{"formula": "interstitial oxygen near the interface between amorphous Al2O3 and the underlying amorphous InGa3Zn2O8", "case": "1.2 Å into the amorphous Al2O3 from interface 2, bonded to 1 Ga + 1 O + 1 Zn at charge +2, bonded to 2 Al + 1 Zn at charge -2", "xc": "HSE06", "remark": "one site in one model", "total spin magnetization in charge state 0 [Bohr magnetons]": 0.00, "length of the shortest bond formed by the O atom, with O, in the 0 charge state [Å]": 1.473, "partial charge of the oxygen atom from intrinsic atomic orbitals, charge state 0 [e]": -0.45}
{"formula": "S-substitutional Mn in freestanding ML 2H-WS2", "xc": "HSE06", "remark": "may be a broken-symmetry spin state; such sites, shapes and spins missed their lab check", "total spin moment, charge state 0 [Bohr magnetons]": 3, "total spin moment, charge state -1 [Bohr magnetons]": 4}
{"formula": "C vacancy near the interface of SiO2 on the (0001) and (000-1) faces of 4H-SiC", "case": "4H-SiC(0001)/SiO2, Si face, interface 1, 6.4 Å inside the SiC, site coordination 4 Si", "xc": "HSE06", "remark": "one site in one model", "total spin magnetization in charge state 0 [Bohr magnetons]": 0.00, "minimum Si–Si distance across the vacancy (q = 0) [Å]": 2.71}
{"formula": "free-standing 2H-phase WSe2 monolayer with one Se atom replaced by O2", "xc": "HSE06", "remark": "such sites, shapes and spins missed their lab check", "total spin moment, charge state 0 [Bohr magnetons]": 0.0, "total spin moment, charge state -1 [Bohr magnetons]": 1}
{"formula": "a Se vacancy with added 2 H near the interface of amorphous HfO2 on monolayer WSe2", "case": "1.6 Å into the monolayer WSe2 from interface 1", "xc": "HSE06+D3(BJ)", "remark": "one site in one model", "total spin magnetization in charge state -1 [Bohr magnetons]": 1, "largest Hirshfeld-projected spin on any one atom, an W atom, charge state -1 [Bohr magnetons]": 0.51}
{"formula": "an O vacancy near the interface of amorphous Al2O3 on amorphous In3GaZn2O8", "case": "3.3 Å into the amorphous Al2O3 from interface 1, at a site bonded to 4 Al", "xc": "HSE06", "remark": "one site in one model", "total spin magnetization in charge state +2 [Bohr magnetons]": 0.00, "minimum Al–Al distance across the vacancy (q = +2) [Å]": 3.11}
{"formula": "defect complex of N_O and H near the interface of amorphous Al2O3 on amorphous InGaZnO4", "case": "depth in a-InGaZnO4 = 2.5 Å, relative to interface 1", "xc": "HSE06", "remark": "one site in one model", "total spin magnetization in charge state +1 [Bohr magnetons]": 1, "largest Hirshfeld-projected spin on any one atom, an N atom, charge state +1 [Bohr magnetons]": 0.77}
{"formula": "single hydrogen atom on a perfect, unsupported monolayer of hexagonal BN", "case": "permeation TS", "xc": "RPBE-D3(0) on r2SCAN+rVV10 geometries", "remark": "bonds of the sheet break open", "magnetic moment from the integrated net spin density [Bohr magnetons]": 1}
{"formula": "single Ni adatom on a freestanding 1T-HfSe2 monolayer", "xc": "HSE06", "remark": "such sites, shapes and spins missed their lab check", "total spin moment, charge state +2 [Bohr magnetons]": 2, "separation between the Ni atom and its closest neighbour, Se, for q = +2 [Å]": 2.35, "out-of-plane height of Ni above the monolayer's outer atomic plane in the +2 charge state [Å]": 0.99, "Bader charge on Ni (q = +2) [e]": 0.73, "total spin moment, charge state +1 [Bohr magnetons]": 1, "separation between the Ni atom and its closest neighbour, Se, for q = +1 [Å]": 2.32}
{"formula": "single Sn atom adsorbed on free-standing puckered SnS monolayer", "xc": "HSE06", "remark": "such sites, shapes and spins missed their lab check", "total spin moment, charge state +2 [Bohr magnetons]": 0.0, "total spin moment, charge state +1 [Bohr magnetons]": 1, "total spin moment, charge state 0 [Bohr magnetons]": 0.0, "total spin moment, charge state -1 [Bohr magnetons]": 1, "total spin moment, charge state -2 [Bohr magnetons]": 0.0}
{"formula": "an O vacancy with added H near the interface of amorphous SiO2 on amorphous InGaZnO4 (model 2)", "case": "0.4 Å into the amorphous SiO2 from interface 1", "xc": "HSE06", "remark": "one site in one model", "total spin magnetization in charge state +1 [Bohr magnetons]": 0.00, "shortest interatomic distance from the H atom to a bonded neighbour, Si, charge state +1 [Å]": 1.523, "partial charge of the hydrogen atom from intrinsic atomic orbitals, charge state +1 [e]": -0.23}
{"formula": "single H adatom on a freestanding 1T-SnSe2 monolayer", "xc": "HSE06", "remark": "such sites, shapes and spins missed their lab check", "total spin moment, charge state +1 [Bohr magnetons]": 0.0, "separation between the H atom and its closest neighbour, Se, for q = +1 [Å]": 1.47, "out-of-plane height of H above the monolayer's outer atomic plane in the +1 charge state [Å]": 1.06, "Bader charge on H (q = +1) [e]": -0.03, "total spin moment, charge state -1 [Bohr magnetons]": 0.0, "separation between the H atom and its closest neighbour, Se, for q = -1 [Å]": 1.50}
{"formula": "an extra Li atom in hydrogenated amorphous silicon carbide (SiC:H) with 42% H", "case": "charge +1, mean over cells", "xc": "r²SCAN", "remark": "the glass is a bond-switching model", "net spin moment at the start of migration [Bohr magnetons]": 0, "nearest-neighbour distance of Li in the initial state of migration [Å]": 1.89, "E_strain of the glass (initial state of migration) [eV]": -0.18}
{"formula": "freestanding TiS3 monolayer with one inner S atom replaced by N", "xc": "HSE06", "remark": "such sites, shapes and spins missed their lab check", "total spin moment, charge state +1 [Bohr magnetons]": 0.0, "separation between the N atom and its closest neighbour, Ti, for q = +1 [Å]": 1.75, "Bader charge on N (q = +1) [e]": -1.35, "total spin moment, charge state 0 [Bohr magnetons]": 1, "separation between the N atom and its closest neighbour, Ti, for q = 0 [Å]": 1.75, "Bader charge on N (q = 0) [e]": -1.35}
{"formula": "oxygen vacancy near the Al2O3/GaN(0001) interface", "case": "depth 3.2 Å in a-Al2O3 from interface 2 with the N face (000-1) of GaN, site with 3 Al neighbours", "xc": "HSE06", "remark": "one site in one model", "total spin magnetization in charge state +1 [Bohr magnetons]": 1, "minimum Al–Al distance across the vacancy (q = +1) [Å]": 3.34, "largest Hirshfeld-projected spin on any one atom, an Al atom, charge state +1 [Bohr magnetons]": 0.42}
{"formula": "extra hydrogen atom in an interstitial position near the boundary between HfO2/SiO2 and the (001) face of Si0.75Ge0.25 strained to match silicon", "case": "1.6 Å into the amorphous SiO2 from interface 4, the lower (001) face of Si0.75Ge0.25 against SiO2, bonded to 1 O at charge +1, bonded to 1 Si at charge -1", "xc": "HSE06", "remark": "one site in one model; the H stays a proton, with its electrons on the stack's own atoms", "total spin magnetization in charge state 0 [Bohr magnetons]": 1, "shortest interatomic distance from the H atom to a bonded neighbour, O, charge state 0 [Å]": 0.969, "partial charge of the hydrogen atom from intrinsic atomic orbitals, charge state 0 [e]": 0.40, "largest Hirshfeld-projected spin on any one atom, an Si atom, charge state 0 [Bohr magnetons]": 0.51}
{"formula": "Si dangling bond (backed by three Si) with added F near the interface of SiO2 on Si(001) (model 3)", "case": "depth in Si = 0.9 Å, relative to interface 2", "xc": "HSE06", "remark": "one site in one model", "total spin magnetization in charge state 0 [Bohr magnetons]": 0.00, "shortest interatomic distance from the F atom to a bonded neighbour, Si, charge state 0 [Å]": 1.608, "partial charge of the fluorine atom from intrinsic atomic orbitals, charge state 0 [e]": -0.53}
{"formula": "Co_Hf in free-standing monolayer 1T-HfS2", "xc": "HSE06", "remark": "the spin is unsure; such sites, shapes and spins missed their lab check", "total spin moment, charge state -1 [Bohr magnetons]": 2}
{"formula": "an N dangling bond (backed by three Ga) near the interface of SiO2 on GaN(1-100)", "case": "0.9 Å into the GaN from interface 2", "xc": "HSE06", "remark": "one site in one model", "total spin magnetization in charge state 0 [Bohr magnetons]": 1, "shortest interatomic distance from the N atom to a bonded neighbour, Ga, charge state 0 [Å]": 1.93, "partial charge of the nitrogen atom from intrinsic atomic orbitals, charge state 0 [e]": -0.56, "largest Hirshfeld-projected spin on any one atom, an N atom, charge state 0 [Bohr magnetons]": 0.79}
{"formula": "O-site N complexed with added H near the boundary between amorphous Al2O3 and the (001) face of bixbyite In2O3", "case": "0.1 Å inside the bixbyite In2O3 layer, measured from interface 1", "xc": "HSE06", "remark": "one site in one model; the passivant doesn't stay bonded at the defect", "total spin magnetization in charge state +4 [Bohr magnetons]": 2, "largest Hirshfeld-projected spin on any one atom, an O atom, charge state +4 [Bohr magnetons]": 0.85}
{"formula": "O-vacancy defect near the interface of an amorphous HfO2 film on amorphous InGaZn4O7", "case": "layer: amorphous InGaZn4O7, distance from interface 1: 4.0 Å, bonded atoms: 1 In + 3 Zn", "xc": "HSE06", "remark": "one site in one model", "total spin magnetization in charge state +1 [Bohr magnetons]": 1, "minimum Zn–Zn distance across the vacancy (q = +1) [Å]": 3.10, "largest Hirshfeld-projected spin on any one atom, an In atom, charge state +1 [Bohr magnetons]": 0.24}
{"formula": "molybdenum adatom on a free-standing trigonal-prismatic (2H) MoS2 monolayer", "xc": "HSE06", "remark": "the same atoms are lower as another defect; the spin is unsure; such sites, shapes and spins missed their lab check", "total spin moment, charge state 0 [Bohr magnetons]": 6}
{"formula": "O-vacancy defect near the interface of an amorphous Hf0.5Zr0.5O2 film on amorphous SiO2", "case": "2-coordinated site (all Si) in amorphous SiO2, 3.1 Å away from interface 1", "xc": "HSE06", "remark": "one site in one model", "total spin magnetization in charge state 0 [Bohr magnetons]": 0.00, "minimum Si–Si distance across the vacancy (q = 0) [Å]": 2.58}
{"formula": "an O vacancy near the interface of amorphous Al2O3 on amorphous InGaZn4O7", "case": "2.2 Å into the amorphous InGaZn4O7 from interface 1, at a site bonded to 4 Zn", "xc": "HSE06", "remark": "one site in one model", "total spin magnetization in charge state +2 [Bohr magnetons]": 0.00, "minimum Zn–Zn distance across the vacancy (q = +2) [Å]": 3.15}
{"formula": "near-interfacial V_O (H added) in Si4O5N2/Si(001)", "case": "depth in a-Si4O5N2 = 0.3 Å, relative to interface 1", "xc": "HSE06", "remark": "one site in one model", "total spin magnetization in charge state +1 [Bohr magnetons]": 0.00, "shortest interatomic distance from the H atom to a bonded neighbour, Si, charge state +1 [Å]": 1.505, "partial charge of the hydrogen atom from intrinsic atomic orbitals, charge state +1 [e]": -0.09}
{"formula": "O-vacancy defect near the interface of an amorphous HfO2 film on amorphous InGa3Zn2O8", "case": "layer: amorphous InGa3Zn2O8, distance from interface 2: 5.0 Å, bonded atoms: 2 Ga + 1 In", "xc": "HSE06", "remark": "one site in one model", "total spin magnetization in charge state 0 [Bohr magnetons]": 0.00, "minimum Ga–Ga distance across the vacancy (q = 0) [Å]": 2.51}
{"formula": "N vacancy near the interface of Al0.25Ga0.75N strained in-plane to the GaN(0001) lattice", "case": "0.9 Å deep in GaN from interface 2, the N-polar (000-1) face of GaN in contact with Al0.25Ga0.75N, coordinated by 1 Al and 3 Ga", "xc": "HSE06", "remark": "one site in one model", "total spin magnetization in charge state -1 [Bohr magnetons]": 0.00, "minimum Ga–Ga distance across the vacancy (q = -1) [Å]": 2.65}
{"formula": "ordinary Si-Si bond close to the interface of SiO2 with Si0.75Ge0.25(001) coherently strained to Si", "case": "1.4 Å deep in Si0.75Ge0.25 from interface 1, site coordinated by 1 O and 3 Si", "xc": "HSE06", "remark": "one site in one model", "total spin magnetization in charge state 0 [Bohr magnetons]": 0.00, "minimum Si–Si distance across the vacancy (q = 0) [Å]": 2.27}
{"formula": "As dangling bond (backed by two Ga and one In) with O in place of the As near the interface of Al2O3 on In0.5Ga0.5As(110)", "case": "depth 0.6 Å in In0.5Ga0.5As from interface 1, upper In0.5Ga0.5As(110)/Al2O3 interface", "xc": "HSE06", "remark": "one site in one model", "total spin magnetization in charge state 0 [Bohr magnetons]": 0.00, "shortest interatomic distance from the O atom to a bonded neighbour, Ga, charge state 0 [Å]": 1.794, "partial charge of the oxygen atom from intrinsic atomic orbitals, charge state 0 [e]": -0.83}
{"formula": "single Pt adatom on a freestanding 1T-PtSe2 monolayer", "xc": "HSE06", "remark": "such sites, shapes and spins missed their lab check", "total spin moment, charge state +1 [Bohr magnetons]": 1, "total spin moment, charge state 0 [Bohr magnetons]": 0.0, "total spin moment, charge state -1 [Bohr magnetons]": 1}
{"formula": "interstitial hydrogen near the interface between amorphous HfO2 and the underlying amorphous In3GaZn2O8", "case": "0.1 Å inside a-HfO2 from interface 2, coordinated by 1 O (q = +1) or by 1 Hf and 1 In (q = -1)", "xc": "HSE06", "remark": "one site in one model", "total spin magnetization in charge state 0 [Bohr magnetons]": 1, "partial charge of the hydrogen atom from intrinsic atomic orbitals, charge state 0 [e]": 0.03, "largest Hirshfeld-projected spin on any one atom, an H atom, charge state 0 [Bohr magnetons]": 0.52}
{"formula": "vacant O site near the junction of Al2O3 with the (001) surface of Si", "case": "Al2O3 on the top face of Si(001), site bonded to 3 Al in the amorphous Al2O3, 2.8 Å from interface 1", "xc": "HSE06", "remark": "one site in one model", "total spin magnetization in charge state 0 [Bohr magnetons]": 0.00, "minimum Al–Al distance across the vacancy (q = 0) [Å]": 2.78}